{"formula": "alpha-Al2O3", "sg": "R-3c", "case": "calcium substitutional on aluminum (Ca_Al), charge 0, spin 1/2, about C1 symmetry, nucleus: Al with 6 O at 1.84 to 2.00 Å, 1.87 Å from the atom with the most spin", "xc": "r²SCAN on HSE06 geometries", "remark": "the sign means little, as η is near 1", "²⁷Al quadrupolar coupling constant [MHz]": -2.13}
{"formula": "2H-AlN", "case": "hafnium substitutional on aluminum (Hf_Al), charge -1, spin 1, about Cs symmetry, nucleus: Al with 4 N at 1.87 to 1.91 Å, 3.35 Å from the atom with the most spin", "xc": "HSE06", "remark": "the ground state is unsure", "²⁷Al quadrupolar coupling constant [MHz]": -3.10, "η": 0.86, "N↑ − N↓ in the atom's Voronoi cell [electrons]": 0.011, "site-projected net spin of s character (PAW sphere) [electrons]": 0.004, "PAW-sphere p spin population of the atom [electrons]": 0.004, "integrated d spin density inside the atomic PAW sphere [electrons]": 0.001}